DFT results

Within LAK on r2SCAN geometries, SiGe:B (F-43m, N_B = 7.3×10²⁰ cm⁻³, 3.12% of Si sites) (ordered alloy, periodic array of neutral dopants, at the undoped r2SCAN lattice, no spin-orbit coupling) (remark: the same calculation in HSE06 missed its lab check) is found to have a theoretical change in the band gap (undoped host with as many holes in jellium) of 0.015 eV, an optical effective mass (undoped host with as many holes in jellium) of 0.335 m_e and a unscreened plasma energy (undoped host with as many holes in jellium) of 1.74 eV.
Within HSE06 on r2SCAN geometries, 4H-SiC (P63mc) with N on 6.25% of the C sites (3.0×10²¹ cm⁻³) (periodic array of neutral dopants, site beside 4 Si (quasi-cubic), at the undoped r2SCAN lattice, site symmetry 3m, no spin-orbit coupling) (remark: this method missed its lab check; another form is close in energy, and other methods may prefer it) is found to have a theoretical change in the band gap (undoped host with as many electrons in jellium) of -0.092 eV, an optical effective mass (undoped host with as many electrons in jellium) of 0.482 m_e and a unscreened plasma energy (undoped host with as many electrons in jellium) of 2.94 eV.
Within HSE06 on r2SCAN geometries, Y-doped InGaZnO<sub>4</sub> (R3m, 25% of Zn sites substituted, 3.1×10²¹ cm⁻³) (crystal with Ga and Zn in separate layers, periodic array of neutral dopants, at the undoped r2SCAN lattice, no spin-orbit coupling) (remark: this method missed its lab check) is found to have a theoretical change in the band gap (undoped host with as many electrons in jellium) of -0.244 eV, a rise of the absorption edge (undoped host with as many electrons in jellium) of 1.878 eV, an optical effective mass (undoped host with as many electrons in jellium) of 0.610 m_e and a unscreened plasma energy (undoped host with as many electrons in jellium) of 2.63 eV.
heavily Zr-doped ZnO (P6₃mc) at a doping level of 5.9×10²⁰ cm⁻³ (1.39% of Zn replaced) (periodic array of neutral dopants, at the undoped r2SCAN lattice, no spin-orbit coupling) was studied in r2SCAN (remark: the same calculation in HSE06 missed its lab check), where its theoretical change in the band gap (undoped host with as many electrons in jellium) equals -0.025 eV, its rise of the absorption edge (undoped host with as many electrons in jellium) equals 1.335 eV, its optical effective mass (undoped host with as many electrons in jellium) equals 0.469 m_e and its unscreened plasma energy (undoped host with as many electrons in jellium) equals 1.86 eV.